First-principles data

1. LiAuSb (F-43m): DFT-PBEsol logarithmic mean energy of the phonons that couple 10.1 meV, London penetration depth without defects 37 nm, coherence length without defects 3470 nm, product of λ and the phonons' mean square energy 117 meV²
2. LaCd2 (P6/mmm): DFT-PBEsol logarithmic mean energy of the phonons that couple 8.0 meV, London penetration depth without defects 57 nm, coherence length without defects 164 nm, spread of the superconducting gap over the Fermi surface 68 %, product of λ and the phonons' mean square energy 59 meV²
3. Tl3Mg (Pm-3m): DFT-PBEsol logarithmic mean energy of the phonons that couple 3.8 meV, London penetration depth without defects 36 nm, coherence length without defects 211 nm, spread of the superconducting gap over the Fermi surface 22 %, product of λ and the phonons' mean square energy 49 meV²
4. PdIrLu2 (Fm-3m): DFT-PBEsol logarithmic mean energy of the phonons that couple 10.4 meV, product of λ and the phonons' mean square energy 24 meV²
5. SrGeH (Cmcm): DFT (r2SCAN) logarithmic mean energy of the phonons that couple 11.0 meV, London penetration depth without defects in r2SCAN 68 nm, coherence length without defects in r2SCAN 369 nm, spread of the superconducting gap over the Fermi surface in r2SCAN 55 %, product of λ and the phonons' mean square energy in r2SCAN 325 meV²
6. MgRa (Pm-3m): DFT-PBEsol logarithmic mean energy of the phonons that couple 8.5 meV, product of λ and the phonons' mean square energy 41 meV²
7. Al2WNb5Zr4 (Amm2): DFT-PBEsol logarithmic mean energy of the phonons that couple 13.9 meV, London penetration depth without defects 93 nm, coherence length without defects 8 nm, spread of the superconducting gap over the Fermi surface 53 %, product of λ and the phonons' mean square energy 334 meV²
8. L12 Pt3Y (Pm-3m): DFT-PBEsol logarithmic mean energy of the phonons that couple 12.0 meV, product of λ and the phonons' mean square energy 51 meV²
9. Li4Be2GeSi (P-6m2): DFT-PBEsol logarithmic mean energy of the phonons that couple 38.5 meV, product of λ and the phonons' mean square energy 541 meV²
10. Nb3Si2 (P4/mbm): DFT-PBEsol logarithmic mean energy of the phonons that couple 20.3 meV, London penetration depth without defects 62 nm, coherence length without defects 58 nm, spread of the superconducting gap over the Fermi surface 39 %, product of λ and the phonons' mean square energy 395 meV²
11. SnNa (P4/mmm): DFT-PBEsol logarithmic mean energy of the phonons that couple 8.5 meV, London penetration depth without defects 33 nm, coherence length without defects 462 nm, spread of the superconducting gap over the Fermi surface 100 %, product of λ and the phonons' mean square energy 60 meV²
12. Ir2RbSb2 (I4/mmm): DFT-PBEsol logarithmic mean energy of the phonons that couple 9.1 meV, London penetration depth without defects 75 nm, coherence length without defects 3342 nm, product of λ and the phonons' mean square energy 49 meV²
13. CuLiH3 (Pm-3m): DFT-PBEsol logarithmic mean energy of the phonons that couple 56.2 meV, London penetration depth without defects 40 nm, coherence length without defects 40 nm, spread of the superconducting gap over the Fermi surface 21 %, product of λ and the phonons' mean square energy 5238 meV²
14. BiRhDy (F-43m): DFT-PBEsol logarithmic mean energy of the phonons that couple 11.2 meV, London penetration depth without defects 59 nm, coherence length without defects 260 nm, spread of the superconducting gap over the Fermi surface 14 %, product of λ and the phonons' mean square energy 89 meV²
15. PbRh (P63/mmc): DFT-PBEsol logarithmic mean energy of the phonons that couple 8.3 meV, product of λ and the phonons' mean square energy 40 meV²
16. Ir3LaCaLi (R3m): DFT-PBEsol logarithmic mean energy of the phonons that couple 8.8 meV, London penetration depth without defects 90 nm, coherence length without defects 54 nm, spread of the superconducting gap over the Fermi surface 75 %, product of λ and the phonons' mean square energy 105 meV²
17. Zr2RuCu (Fm-3m): DFT-PBEsol logarithmic mean energy of the phonons that couple 12.8 meV, London penetration depth without defects 56 nm, coherence length without defects 85 nm, spread of the superconducting gap over the Fermi surface 42 %, product of λ and the phonons' mean square energy 168 meV²
18. GaIr2Ge3 (P-4m2): DFT-PBEsol logarithmic mean energy of the phonons that couple 6.7 meV, London penetration depth without defects 58 nm, coherence length without defects 26 nm, spread of the superconducting gap over the Fermi surface 21 %, product of λ and the phonons' mean square energy 209 meV²
19. pyrite-type PtBi2 (Pa-3): DFT-PBEsol logarithmic mean energy of the phonons that couple 8.4 meV, product of λ and the phonons' mean square energy 27 meV²
20. Rh6LiB4 (P-6m2): DFT-PBEsol logarithmic mean energy of the phonons that couple 22.1 meV, product of λ and the phonons' mean square energy 281 meV²
21. Ti2Hf3ScC (R3m): DFT-PBEsol logarithmic mean energy of the phonons that couple 15.6 meV, London penetration depth without defects 82 nm, coherence length without defects 574 nm, product of λ and the phonons' mean square energy 212 meV²
22. Al3Sc (I4/mmm): DFT (r2SCAN) logarithmic mean energy of the phonons that couple 26.1 meV, product of λ and the phonons' mean square energy in r2SCAN 251 meV²
23. CdPo (Fm-3m): DFT-PBEsol logarithmic mean energy of the phonons that couple 4.6 meV, London penetration depth without defects 58 nm, coherence length without defects 97 nm, spread of the superconducting gap over the Fermi surface 69 %, product of λ and the phonons' mean square energy 40 meV²
24. Ga2KGe2 (I4/mmm): DFT-PBEsol logarithmic mean energy of the phonons that couple 12.1 meV, London penetration depth without defects 48 nm, coherence length without defects 1888 nm, product of λ and the phonons' mean square energy 100 meV²